Computed values

CoPt2Ni5 in I4/mmm, tetragonal
functional: EAM (force field)
Hill-averaged shear modulus GH: 59.55 GPa
aggregate Young's modulus Y (VRH): 161.2 GPa
C11: 246.8 GPa
C12: 157.8 GPa
C13: 164.0 GPa
C33: 196.9 GPa

AgZnBi in C2/m, monoclinic, +2.4% biaxial strain in the (010) plane
functional: HISS
average DOS within approximately ±0.2 eV of the Fermi level: 0.205 states/eV per atom
strain energy per atom: 2.525 meV atom⁻¹
mean biaxial stress (tension positive): 0.780 GPa